Calculated properties

tetragonal Pd3CoFe2 in P4/mmm
functional: HSE12s
magnetic moment per atom: 1.70 μB per atom

monoclinic AlGa2P2Sb in Cm
functional: DFT-PBEsol
compression modulus: 72 GPa

rhombohedral NiRhTi2Sb2 in R3m, P incorporated on the Sb sublattice (PSb) (next to 3 Ni, 1 Rh and 6 Ti), 1 of 8 replaced
functional: DFT (r2SCAN)
DOS spin polarization near E_F: 31.59 %
net spin magnetic moment per cell: 3.289 μ_B
max. atomic spin moment m_s: 1.279 μ_B

tetragonal ordered HgS0.25Te0.75 in P-4m2
functional: PET-OMat-S (machine-learned potential)
isotropic shear modulus μ (Hill approximation): 13.14 GPa
polycrystalline Young's modulus (Hill): 35.05 GPa
elastic stiffness constant C11: 59.48 GPa
elastic stiffness constant C12: 17.34 GPa
elastic stiffness constant C13: 30.50 GPa
elastic stiffness constant C33: 42.30 GPa

hexagonal Hf4SbAsP2(11-20) surface in P-6m2, 9.3 Å thick film
functional: DFT (r2SCAN)
density of states N(E) averaged over approximately E_F ± 0.2 eV: 0.376 states/eV per atom

tetragonal Ni3PtFe2Mn4(110) surface in P4mm, 6.0 Å thick film
functional: DFT (r2SCAN)
density of states N(E) averaged over approximately E_F ± 0.2 eV: 0.691 states/eV per atom
DOS spin polarization near E_F: -51.53 %
max. atomic spin moment m_s: 4.011 μ_B

Ta9Co2S6 in P-62m, Fe substituting for Co, 1 in 4
functional: PBEsol+DMFT
largest lasting magnetic moment of any d shell in the paramagnetic regime: 0.216 μ_B
largest equal-time local magnetic moment of any d shell: 1.732 μ_B

3R-InAgO2
functional: HISS
theoretical widest gap in the density of states around E_F: 2.529 eV
theoretical HOMO-LUMO gap: 2.529 eV
measured: band gap 1.92 eV (α, delafossite)

trigonal Ti5TaC4Si2 in P-3m1, neutral vacant Ti site (VTi) (site 3 of 3), calculated in a cell of 48 atoms
functional: DFT-PBEsol
density of states N(E) averaged over approximately E_F ± 0.4 eV: 0.334 states/eV per atom

orthorhombic W2CaB6 in Immm, Cl incorporated on the B sublattice (ClB) (8-fold site), 1 of 18 replaced
functional: DFT (r2SCAN)
density of states N(E) averaged over approximately E_F ± 0.4 eV: 0.247 states/eV per atom

trigonal ZnCdBa2O2S2 in P3m1
functional: HISS
theoretical E_g^dir: 3.707 eV

Ca4La2As3O2 in I4/mmm, neutral H interstitial, 44-atom cell
functional: DFT (r2SCAN)
remark: doubtful
density of states N(E) averaged over approximately E_F ± 0.4 eV: 0.201 states/eV per atom

tetragonal HfRb4Te4 in I-42m
functional: PET-MAD-S 1.6 (machine-learned potential)
elastic stiffness constant C44: 3.68 GPa
isotropic Poisson ratio (VRH): 0.307
isotropic aggregate V_P: 2.315 km/s
transverse acoustic velocity v_T in polycrystalline form: 1.222 km/s
elastic-constant Debye temperature T_D: 113.9 K

WCo2Al in P4/mmm, (110) surface, 7.6 Å film
functional: SOGGA
WF: 4.78 eV

monoclinic Nb4TaHfB8 in C2/m
functional: OFR2
formation energy: -0.85 eV/atom

Al5S8 in F-43m, (001) surface, 4.9 Å film
functional: DFT (r2SCAN)
WF: 6.39 eV

tetragonal SnIr2LaGe in P4/nmm
functional: DFT-PBEsol
density of states N(E) averaged over approximately E_F ± 0.4 eV: 0.587 states/eV per atom

hexagonal AsSeCl in P6_3mc
functional: r²SCAN+D3(BJ)
formation energy: -0.43 eV/atom

Pd4AuIn in C2/m
functional: DFT (r2SCAN)
density of states N(E) averaged over approximately E_F ± 0.2 eV: 0.406 states/eV per atom

tetragonal Al3GaSc2N6 in P4mm
functional: HSE12+SOC
theoretical widest gap in the density of states around E_F: 2.252 eV
theoretical HOMO-LUMO gap: 2.252 eV

PtCoGe, (010) film, about 9 Å thick (on the ordered crystal's own axes), with Ru for the outermost Co
functional: DFT (r2SCAN)
theoretical VBM–CBM gap: 0.00 eV

AuPt2Fe, film, in (11-20) orientation,, roughly 8 Å in thickness, outermost Au sites occupied by Ag
functional: hybrid DFT (HSE06)
WF: 4.49 eV

tetragonal AlFe2 in I4/mmm
functional: DFT-PBEsol
remark: doubtful: it relaxed to a cell whose proportions differ from the given one's by over 8%
average volume per atom: 11.6 Å³/atom

triclinic AuLa3S6 in P-1, Y incorporated on the La sublattice (YLa) (7-fold site), 1 of 9 replaced
functional: DFT (r2SCAN)
substitution energy E_sub: 0.36 eV